[HISS] Si dangling bond (backed by three O) after H addition, near the SiO2/Si(110) interface (model 2), a-SiO2 side of interface 1, d = 3.5 Å (remark: one site in one model; a lower structure may be missing; the same calculation in HSE06 missed its lab check): energy required to remove the H atom to a free neutral atom at fixed defect charge 0 = 4.20 eV, energy required to remove H as a free atom with E_F at the top of the Si valence band = 3.29 eV, binding energy relative to an isolated H atom with the Fermi level at Si midgap (positive = bound) = 4.00 eV, hydrogen binding energy referenced to the free atom for a Fermi level at the silicon conduction band edge (positive when bound) = 4.20 eV
[hybrid DFT (HSE06)] substitutional nitrogen (N_O) with additional hydrogen near the a-SiO2/a-InGaZnO4 heterointerface, a-InGaZnO4 side of interface 1, d = 3.0 Å (remark: one site in one model; the passivant doesn't stay bonded at the defect; not checked against measurements): energy required to remove the H atom to a free neutral atom at fixed defect charge 0 = 4.38 eV, energy released on binding a free H atom, with the Fermi level at the conduction-band minimum of amorphous InGaZnO4 = 3.50 eV